At the r2SCAN on r2SCAN+rVV10 geometries level, a surface Cu atom (bonded to 9 Cu, and to S of the adsorbate; level with the adsorbate-free surface's top heavy atom; one of 3 alike) beside adsorbed atomic S on adsorbate-free Cu(111) (coverage 1.14 per nm²) shows an atoms-in-molecules (AIM) charge on Cu in the ground state of 0.13 e and a Bader charge on core-ionised Cu, counting the hole's positive charge of 0.62 e.
At the HSE06 ΔSCF on r2SCAN+rVV10 geometries level, an F atom (in a molecule with no bond to the surface; bonded to C; one of 3 alike) of intact adsorbed CF3COOH on amorphous SiO2 with a surface OH density of 4.1 nm⁻² (coverage 0.69 per nm²) (remark: not checked against measurements; one small patch, and a learned potential made the glass; the surface is metastable, as it has a lower form) shows a F 1s core-level shift (CLS) from the line of F bound to C in gas-phase CF3COOH of -0.79 eV.
At the RPBE//r2SCAN+rVV10 level, the ligand transfer F* + SiCl2(CH3)2 → Cl* + SiFCl(CH3)2, which hands Cl to a top Hf atom (originally bonded to 5 F and 3 O) on fluorinated monoclinic HfO2(-111) surface at a F coverage of 18.3 nm⁻² (1.31 nm² cell) (remark: not checked against measurements; the starting site has a lower form; the surface is metastable, as it has a lower form) shows a reactant adsorption energy before reaction (negative means binding) of 0.33 eV and a reaction energy before product desorption, relative to the separated reactants of 2.23 eV.
According to r2SCAN+rVV10, the reaction Si-H + HF → Si-F + H2 of one molecule with one Si-H bond in amorphous SiCN:H dielectric whose H atomic fraction is 39% (represented by Si36N22C28H54) (at one 1.49 Å bond picked for a low transition state, with the attacked Si bonded to 1 H, 2 N and 1 C, and the leaving H to 1 Si, in the product) (remark: the glass is a bond-switching model) has a Bader charge on the attacked Si atom of 3.04 e and a Bader charge of the fluorine from the molecule of -0.88 e.
At the LDA level, polar orthorhombic (Pca21) Hf0.5Zr0.5O2 with Al on 3.12% of the cation sites and F on 1.56% of the anion sites (stress-free, one quasi-random Zr16Hf15AlO63F cell, uniform polarization reversal through the tetragonal structure) (remark: the same calculation in r2SCAN+rVV10 missed its lab check; real films switch at far lower fields) shows an intrinsic Ec from the steepest slope of the path (forward) of 13.5 MV/cm and an intrinsic Ec from the steepest slope of the path (backward) of 14.9 MV/cm.
At the r2SCAN+rVV10 level, tBuCOOH adsorbed on Ru(0001), with a full layer of H in fcc hollows (coverage 0.99 per nm², intact) shows a Q_Bader(adsorbate), net of -0.03 e and a change in work function on adsorption (ΔΦ) of -0.38 eV.
At the transition-state theory on optB88-vdW//r2SCAN+rVV10 level, the reaction [C4H7O]* + Mo(NtBu)2(NMe2)2 → NMe2* + [C4H7O]Mo(NtBu)2(NMe2)* (Mo(NtBu)2(NMe2)2 = bis(tert-butylimido)bis(dimethylamido)molybdenum) at a full inhibitor layer of butanal (bound by butanal → C4H7O* + ½ H2; 4.0 per nm²) on clean tungsten (110) surface (1.48 nm² cell, gas at 10 Pa) (remark: not checked against measurements; a higher saddle may lie on the way; the product can fall back, so it assumes a further step that takes 1 s; the top may be a constrained point on the way into the layer; with estimated vibrations) shows a log₁₀ of the net reaction rate per surface site (s⁻¹) at 150 °C, side reactions ignored of -41.9, a log₁₀ of the net reaction rate per surface site (s⁻¹) at 250 °C, side reactions ignored of -35.2 and a log₁₀ of the net reaction rate per surface site (s⁻¹) at 350 °C, side reactions ignored of -31.1.
At the r2SCAN level, Zn,O-codoped wurtzite GaN with 8.33% of the cation sites occupied by Zn and 8.33% of the anion sites by O (stress-free, one quasi-random Ga44Zn4N44O4 cell) (remark: not checked against measurements) shows an a lattice parameter of 3.190 Å and a c lattice parameter of 5.191 Å.
According to HSE06 on r2SCAN geometries, a Ga atom (bonded to 5 O; 3.75 Å from the defect) at an O vacancy (charge +2; the missing O was bonded to 1 In, 1 Ga and 1 Zn; nearest metals In at 1.7 Å, Zn at 2.1 Å, Zn at 3.0 Å, Ga at 3.1 Å and Ga at 3.4 Å) in InGaZnO4 with an amorphous structure (remark: such values missed their lab check; a learned potential made the glass; includes a lasting rearrangement of the glass) has a nuclear quadrupole coupling constant C_Q of ⁷¹Ga of -25.7 MHz.
According to HSE06 on r2SCAN geometries, an O atom (bonded to 1 Ga and 3 Zn at 1.89 to 2.18 Å) in a-GaZnO (Ga:Zn = 1:1) (defect-free, quenched sample 1) (remark: such values missed their lab check; a learned potential made the glass) has a NQCC C_Q for ¹⁷O of 3.73 MHz.
According to HSE06 ΔSCF, an Al atom (bonded to 4 O at 1.69 to 1.99 Å; 3.2 Å from the defect's centre; 1.2 Å into the amorphous Al2O3 from the interface) at an O vacancy with added 2 H (charge +4; 0.3 Å into the amorphous In3GaZn2O8 from the interface) in a stack of amorphous Al2O3 on amorphous In3GaZn2O8 (remark: atoms' shifts narrowly missed their lab check; one small model of the interface; includes a wider rearrangement of the stack; the passivant doesn't stay bonded at the defect; a lower structure may be missing; the frozen core made Al's shifts 12% off in test molecules) has an Al 2p binding energy shift relative to the average inside the defect-free amorphous Al2O3 of 1.30 eV.
According to r2SCAN+rVV10, a free-standing (101) slab of polar orthorhombic (Pca21) ZrO2 with 8 cation layers (polar axis c, with 1 × (O replaced by 2 F) on each face per 37 Å² cell, faces named by its polarization as cut) (remark: not checked against measurements; the film left that phase as it relaxed, and what it became depends on the search) has a Δd_7,8/d_bulk (cation layers counted from the positive-polarization face) of -18.1 %.
According to scalar-relativistic Hartree-Fock, a neutral Sc atom interacting with a neutral Lu atom in vacuum (lowest electronic state found, relative to the separate atoms) (remark: not checked against measurements) has an interaction energy at a separation of 2.2 Å of 2.179 eV and an interaction energy at a separation of 2.4 Å of 0.797 eV.
According to PBEsol + Landauer transport, the Rh2Si-terminated MnP-type RhSi(101) / 7.7 Cl atoms per nm² / Rh2Si-terminated MnP-type RhSi(101) junction (listed from the bottom up, close-packed rows parallel, the two leads twinned) (remark: the same calculation in r2SCAN missed its lab check on sharp joins of pure metals; an idealized interface; sensitive to the cell, as the crystal has few channels) has an areal resistance of 12.8 fΩ m², an average probability of electron reflection of 69.5 % and a ballistic Landauer conductance per unit area of 0.05445 ×10¹⁵ S/m².
At the CCSD(T)//ωB97X-D3(BJ) level, the gas-phase dissociation Ta(NtBu)H2 → TaH2 + NtBu (remark: not checked against measurements; a ground state's spin is unsure) shows an energy required to break the bond at T = 0 K of 6.59 eV.
At the HSE06 on r2SCAN geometries level, an O atom (bonded to 3 In; to 4 In without the defect; 3.79 Å from the defect) at an O vacancy (charge +2; the missing O was bonded to 2 In and 2 Zn; nearest metals Zn at 2.0 Å, In at 2.4 Å, In at 2.4 Å, Zn at 3.0 Å and Ga at 3.4 Å) in amorphous In-Ga-Zn oxide (In:Ga:Zn = 1:1:2) (remark: such values missed their lab check; a learned potential made the glass; includes a lasting rearrangement of the glass) shows a NQCC C_Q for ¹⁷O of 4.84 MHz.
According to transition-state theory on optB88-vdW//r2SCAN+rVV10, the reaction O-H* + MoO2Cl2 → O-MoO2Cl* + HCl on a-WO3 with 4.1 OH/nm² (W native oxide model) (1.46 nm² cell, gas at 10 Pa) (remark: r2SCAN+rVV10 missed its lab check on sticking probabilities; a lower path may exist; one patch of a glass that a learned potential made; other bonds change too) has an Arrhenius activation energy of the reaction from the adsorbed state at 250 °C of 0.39 eV, a log10(k/s⁻¹) from the adsorbed state at 250 °C of 8.3, a log10(k_rev/s⁻¹) at 250 °C of 10.6 and a log10 of the reaction probability per impingement at T = 250 °C of -2.4.
At the harmonic transition-state theory on rev-vdW-DF2 level, the elementary step MoOF* + * → MoF* + O* on Mo(111) (remark: this method missed its lab check on barriers) shows a log10 of the forward rate constant in s⁻¹ at 200 °C of 4.5, a log10 of the forward rate constant in s⁻¹ at 300 °C of 6.0, a log10 of the forward rate constant in s⁻¹ at 400 °C of 7.1 and a log10 of the reverse rate constant in s⁻¹ at 300 °C, per site at unit coverages of 7.2.
At the LC-ωPBE-D3(BJ)/SMD//B3LYP-D4 level, the aqueous cleavage of the Si-Ge bond of Si(OH)3-GeH3 (a cluster model of SiGe) by OH⁻ (3 further explicit waters, etchant at 1 mol/L, associative path) (remark: this method missed its lab check) shows a G_rel of the product complex (25 °C, reference: infinitely separated reactants) of -96.0 kJ/mol.
At the optB88-vdW//rev-vdW-DF2 level, the splitting of adsorbed Ta(NH3)I5 into adsorbed Ta(NH2)I5 and one hydrogen adatom on the nitrogen-terminated (10-11) plane of epsilon-phase TaN (remark: this method puts whole depositions too far uphill) shows a reaction energy for separately adsorbed reactants and products of -1.07 eV.
According to scalar-relativistic r2SCAN, a neutral F atom interacting with a neutral Ta atom in vacuum (lowest electronic state found, positive if the Ta end is positive) has a μ(R = 0.2 Å) of -2.64 D, a μ(R = 0.25 Å) of -3.52 D, a μ(R = 0.3 Å) of -3.16 D, a μ(R = 0.35 Å) of 0.43 D, a μ(R = 0.4 Å) of 1.27 D and a μ(R = 0.45 Å) of 1.42 D.
At the one-shot HSE06 on r2SCAN+rVV10 orbitals and geometries level, a freestanding Hf0.5Zr0.5O2 membrane with (010) faces and 6 cation layers, derived from the antipolar orthorhombic Pbca polymorph (indexed on a 10.0 × 5.2 × 5.1 Å cell, Hf and Zr in alternate planes, at -1.5% biaxial strain, bare) (remark: not checked against measurements) shows a surface formation energy (mean of both faces, relative to the equally strained crystal) of 1.76 J/m2, an energy with respect to strain-free monoclinic bulk (P21/c) of 527.1 meV per cation and an E_bulk(parent crystal, same strain) − E_bulk(monoclinic P21/c, unstrained) of 76.7 meV per cation.
At the ωB97M-V without VV10//ωB97X-D3(BJ) level, gaseous Sn(OH)(dmamp) (name: (1-dimethylamino-2-methyl-2-propoxo)(hydroxo)tin) (remark: not checked against measurements) shows an α_iso (static, electronic) of 19.5 Å³.
At the r2SCAN+rVV10 level, (Y,Si):HfO2, tetragonal P42/nmc, 12.5% Y plus 6.25% Si cation-site substitution with compensating vacancies on 3.12% of O sites (stress-free, one quasi-random Hf26Y4Si2O62 cell) shows an effective CN of Y of 7.4, an average bond length of Y of 2.303 Å, an effective CN of Hf of 6.6, an average bond length of Hf of 2.133 Å, an effective CN of Si of 4.0 and an average bond length of Si of 1.646 Å.
At the RPBE//rev-vdW-DF2 level, the elementary step SiHCl* + * → SiH* + Cl* on Ir(111) (remark: not checked against measurements) shows a reaction energy for separately adsorbed reactants and products of -0.06 eV.
At the r2SCAN level, the asymmetric 46.8° grain boundary (1 -12 8)/(14 -3 2) (Σ19) in fcc Rh shows an areal excess volume of 0.25 Å and a nearest-neighbour Rh–Rh spacing (minimum) of 2.46 Å.
At the HSE06 (relaxed in HSE06) level, the chlorine-on-oxygen substitutional defect in amorphous indium-gallium-zinc oxide (In:Ga:Zn molar ratio of 2:3:1) (mean over sites, Fermi level at the conduction band minimum, against ½Cl2 and ½O2) (remark: a learned potential made the glass; not checked against measurements) shows an E^f (q = +1) of 2.24 eV.
According to RPBE//rev-vdW-DF2, the elementary step CH3CH(CH)CH3* → CH3CH(C)CH3* + H* at the Al/Ni-terminated (110) surface of NiAl (remark: not checked against measurements) has a reaction energy for separately adsorbed reactants and products of -0.24 eV.
According to ωB97M-V//ωB97X-D3(BJ), the gas-phase dissociative electron attachment e⁻ + TeH → Te⁻ + H (remark: not checked against measurements) has a thermochemical threshold at 0 K of 0.83 eV.
At the HSE06 level, interstitial H near the interface of SiO2 on the polar faces of 4H-SiC (4.6 Å into the 4H-SiC from interface 1, the Si face, (0001), of 4H-SiC against SiO2, bonded to 1 C + 1 Si at charge +1, bonded to 3 Si at charge -1) (remark: one site in one model) shows a total spin magnetization in charge state 0 of 1 μ_B, a length of the shortest bond formed by the H atom, with C, charge state 0 of 1.091 Å, an IAO partial charge on H (charge state 0) of 0.12 e and a largest atomic Hirshfeld spin population, on Si, charge state 0 of 0.28 μ_B.
According to ωB97M-V//ωB97X-D3(BJ), the gas-phase dissociative electron attachment e⁻ + CH2Ph → C7H6 (SMILES [CH]c1ccccc1) + H⁻ (parent molecule: benzyl radical) (remark: not checked against measurements; a ground state's spin is unsure) has a thermochemical threshold at 0 K of 3.95 eV.
According to HSE06, Fe at an interstitial site (Fe_i) in α-aluminum(III) oxide (charge +3, spin 1/2, about Ci symmetry, nucleus: O with 1 Fe at 1.89 Å and 4 Al at 1.90 to 2.14 Å, 1.89 Å from the atom with the most spin, mean of 2 alike) has a Fermi contact hyperfine coupling a_iso of ¹⁷O of -0.79 MHz, an electron–nuclear dipolar coupling constant T for ¹⁷O (A∥ = A_iso + 2T) of -2.67 MHz, an integrated spin magnetization in the atom's Voronoi volume of -0.003 electrons and a spin-up minus spin-down p occupation in the atom's PAW sphere of -0.005 electrons.